Calculated properties

With r2SCAN, we obtain for Ta5Nb2Co6(10-11) (No. 166) (12.6 Å film) a mean distance to the nearest neighbour of 2.509 Å, a distance between the film's outermost nuclei of 11.86 Å and a shortest distance between two atoms of 2.369 Å. With PBEsol, we obtain for Heusler Ni2MnIn(1 1 0) (8.4 Å film) a mean distance to the nearest neighbour of 2.491 Å, a distance between the film's outermost nuclei of 6.980 Å and a shortest distance between two atoms of 2.441 Å. Calculations on the (110) surface of Nb5Pd4As4 (I4/m) (22.2 Å film) with r2SCAN yield a mean distance to the nearest neighbour of 2.517 Å, a distance between the film's outermost nuclei of 21.73 Å and a shortest distance between two atoms of 2.375 Å. Calculations on Cd2ZnSeTe2(1 0 0) (No. 36) (13.2 Å film) with HSE06 yield a mean distance to the nearest neighbour of 2.617 Å, a distance between the film's outermost nuclei of 11.33 Å and a shortest distance between two atoms of 2.514 Å. Calculations on MnPt5(1 0 0) (No. 65) (7.7 Å film) with PBEsol yield a mean distance to the nearest neighbour of 2.678 Å, a distance between the film's outermost nuclei of 5.899 Å and a shortest distance between two atoms of 2.638 Å. Calculations on Pt3Cu(11-20) (No. 166) (8.2 Å film) with r2SCAN yield a mean distance to the nearest neighbour of 2.591 Å, a distance between the film's outermost nuclei of 6.664 Å and a shortest distance between two atoms of 2.531 Å. Calculations on HfCrSi(0 1 0) (No. 62) (6.8 Å film) with r2SCAN yield a mean distance to the nearest neighbour of 2.400 Å, a distance between the film's outermost nuclei of 5.524 Å and a shortest distance between two atoms of 2.191 Å. With r2SCAN, we obtain for LaYNi2Ge4(1 1 0) (No. 38) (4.4 Å film) a mean distance to the nearest neighbour of 2.472 Å, a distance between the film's outermost nuclei of 3.148 Å and a shortest distance between two atoms of 2.278 Å. Calculations on SnGe8C(11-20) (No. 160) (7.9 Å film) with r2SCAN yield a mean distance to the nearest neighbour of 2.326 Å, a distance between the film's outermost nuclei of 7.530 Å and a shortest distance between two atoms of 1.887 Å. Calculations on Ta3Mo5(1 0 0) (No. 107) (11.2 Å film) with r2SCAN yield a mean distance to the nearest neighbour of 2.696 Å, a distance between the film's outermost nuclei of 9.116 Å and a shortest distance between two atoms of 2.643 Å. Calculations on a (100) film of Rh2AgSn2 (about 11 Å thick (on the ordered crystal's own axes), with Co for the outermost Rh) with PBEsol yield a mean distance to the nearest neighbour of 2.672 Å, a height between the outermost atoms of 9.774 Å and a distance from a replaced site to the nearest atom of the rest of the film of 2.545 Å. Calculations on CuO2Br(11-20) (No. 166) (4.7 Å film) with PBEsol yield a mean distance to the nearest neighbour of 1.894 Å, a distance between the film's outermost nuclei of 3.174 Å and a shortest distance between two atoms of 1.855 Å.